Computed values

Within r2SCAN, K2Si4O9 (space group I-4) is found to have a ρ of 2.12 g/cm3, an E_compound − E_competing phases of 21 meV atom⁻¹ and a cohesive energy (E_coh) of 5.88 eV per atom. When K2Si4O9 (phase not stated) is measured, the density is 2.335 g/cm³.